a 5-atom silver nucleus on the surface of monolayer MoS2 (lowest heaped or upright form) was studied in r²SCAN+rVV10 (remark: the program warned about an electronic state), where its min. d(Ag–Ag), intracluster equals 2.67 angstrom, its nearest-neighbour distance to surface S equals 2.54 angstrom, its cluster charge by Bader (QTAIM) partitioning equals 0.54 e, its cluster net spin magnetic moment from Hirshfeld analysis equals 0.5 μB and its adhesion energy relative to the free cluster frozen in its supported geometry (positive = bound) equals 2.38 eV.
A C atom (bonded to O and Mo; one of 3 alike) of intact adsorbed Mo(CO)6 on uncovered (0001) face of cobalt (coverage 1.19 per nm²) was studied in PBEsol ΔSCF on r²SCAN+rVV10 geometries (remark: not checked against measurements; at best metastable, as a reacted form is lower), where its chemical shift ΔE_b of the C 1s photoelectron line after adding the work function of the surface without adsorbates, taking C attached to O and Mo in gas-phase Mo hexacarbonyl as zero equals -2.43 eV.
Within r²SCAN+rVV10, MoCl5 adsorbed on a full inhibitor layer of butanoic acid (bound by nPrCOOH → C4H7O* + O* + ½ H2; 3.9 per nm²) on clean (110) facet of Mo (1.54 nm² cell) (remark: not checked against measurements; the adsorbed precursor is ionized, so this holds only at about one per cell) is found to have an E_ads of the molecule (negative = bound) of -1.31 eV.
Within HSE06 on r²SCAN geometries, an O atom (neighbours In at 2.07 Å (which has 6 O), In at 2.10 Å (5 O), In at 2.12 Å (5 O); 2.43 Å from the defect) at an O vacancy (charge +2; the missing O was bonded to 2 In, 1 Ga and 1 Zn; nearest metals Zn at 2.2 Å, In at 2.5 Å, In at 2.6 Å, Ga at 3.0 Å and Ga at 3.3 Å) in low-density amorphous InGaZnO4 (5.53 g/cm³) (remark: such values missed their lab check; a learned potential made the glass; includes a lasting rearrangement of the glass) is found to have an electric quadrupole coupling constant C_Q of the O-17 nucleus of 3.56 MHz and an EFG asymmetry parameter η of 0.54.
Within transition-state theory on ωB97M-V//r²SCAN+rVV10, hexafluoroacetylacetone (enol) adsorbed on amorphous Al2O3 film surface with an areal OH density of 7.2/nm² (1.11 nm² cell) (remark: not checked against measurements; one patch of a glass that a learned potential made; the slab has a lower form) is found to have an Arrhenius E_des for intact molecular desorption at 250 °C of 1.22 eV, a decadic logarithm of the molecular desorption rate constant in s⁻¹ at 150 °C of 4.5, a decadic logarithm of the molecular desorption rate constant in s⁻¹ at 250 °C of 7.3, a decadic logarithm of the molecular desorption rate constant in s⁻¹ at 350 °C of 9.2 and a decadic logarithm of the molecular desorption rate constant in s⁻¹ at 450 °C of 10.5.
5L-WS2 in the AbA/CaC/AcA/CbC/BcB stacking configuration (sites lettered from the bottom, anions in capitals) was studied in DFT (LDA) (remark: not checked against measurements), where its valence band edge E_v relative to the vacuum above the top surface equals -5.330 eV and its conduction-band minimum (CBM) measured from the upper-surface vacuum level equals -4.392 eV.
an O vacancy near where SiO2 meets the (1-100) face of 4H-SiC (5.5 Å into the amorphous SiO2 from interface 2, at a site bonded to 2 Si) was studied in TASK (remark: one site in one model; shallow levels aren't counted), where its trap charge state in equilibrium with E_F at E_v of 4H-SiC equals 2 e and its defect charge state with the Fermi level at the conduction band edge of 4H-SiC equals 0.00 e.
(111) cleavage through a layer of interstitial H in aluminum (Al) (Fm-3m, No. 225) (1.61 H per nm² or 1 per 9 primitive cells of the plane, neutral cell, cut between atomic planes 2.30 Å apart, with H in the crystal before cleaving) was studied in DFT-r2SCAN, where its partial charge on hydrogen from Bader analysis equals -1.20 e, its closest H-Al contact equals 1.836 angstrom and its out-of-plane expansion at the sheet equals 0.02 angstrom.
Within DFT-r2SCAN, N_O in a-Ga2O3 (at an O site originally bonded to Ga at 1.79 Å, Ga at 1.86 Å, Ga at 1.98 Å, Fermi level at the conduction band minimum, against ½N2 and ½O2) (remark: a learned potential made the glass; not checked against measurements, and a related check on crystals missed; one site in one model) is found to have a formation energy in charge state +1 of 6.74 eV and a formation energy in charge state -1 of 3.70 eV.
Within r²SCAN+rVV10, a free-standing (111) film of 8 cation layers cut from polar orthorhombic (Pca21) ZrO2 (polar axis c, with 1 × (F⁻ added on the positive face and O replaced by F on the negative face) per 46 Å² cell) (remark: not checked against measurements) is found to have a layer-averaged bond length for cation layer 1 (layer 1 at the positive polar face) of 2.140 angstrom, a layer-averaged bond length for cation layer 2 (layer 1 at the positive polar face) of 2.148 angstrom, a layer-averaged bond length for cation layer 3 (layer 1 at the positive polar face) of 2.149 angstrom, a layer-averaged bond length for cation layer 4 (layer 1 at the positive polar face) of 2.148 angstrom, a layer-averaged bond length for cation layer 5 (layer 1 at the positive polar face) of 2.148 angstrom and a layer-averaged bond length for cation layer 6 (layer 1 at the positive polar face) of 2.147 angstrom.
Within DFT-HSE06, a substitutional Ru impurity at the In site in indium phosphide (InP) (remark: a charge may not be stable) is found to have a lowest stable defect charge state of -1 e.
the third intermediate in the aqueous cleavage of the Ga-O bond of Ga(OH)2(H2O)-OGa(OH)2(H2O) (a cluster model of Ga2O3) by HO2⁻ (keeping its O-O bond) (3 further explicit waters, etchant at 1 mol/L, a path on which the metal first binds the new group; at this point: with the bond whole and a new group other than water on the metal) was studied in ωB97M-V/SMD//B3LYP-D4, where its Ga(central)–O(leaving) Wiberg index equals 0.50, its intrinsic atomic orbital (IAO) charge on the Ga center equals 1.36 e and its IAO atomic charge on the departing O atom equals -0.84 e.
the gas-phase dissociative ionization e⁻ + CH3Br → CH3⁺ + Br + 2 e⁻ was studied in r²SCAN-D4//ωB97X-D3(BJ), where its 0 K thermochemical threshold energy equals 12.97 eV.
polar orthorhombic (Pca21) HfO2 with Be on 3.12% of the cation sites and compensating vacancies on 1.56% of the O sites ((111) film at 0% biaxial strain, one quasi-random Hf31BeO63 cell, single domain, axis 1 the long one and 3 along the polarization as counted from fluorite) was studied in DFT-r2SCAN (remark: not checked against measurements), where its effective piezoelectric coefficient d33,f of a clamped film along the film normal equals -1.83 pm/V.
Within binary-encounter-Bethe (BEB) theory on Hartree-Fock orbitals with an ωB97M-V threshold, gaseous Zr(OH)2 (name: dihydroxozirconium) (remark: not checked against measurements; its ionization threshold is unsure; Hartree-Fock's electronic state may differ from DFT's; a ground state's spin is unsure) is found to have a peak value of the total electron ionisation cross-section Q_ion of 8.77 Å² and an electron energy at the ionization cross section maximum of 74 eV.
Within B2GP-PLYP-D3(BJ)//ωB97X-D3(BJ), gas-phase InCl(OH2) fragmenting into In(OH2) and atomic chlorine (remark: not checked against measurements) is found to have a bond cleavage energy at 0 K of 4.62 eV.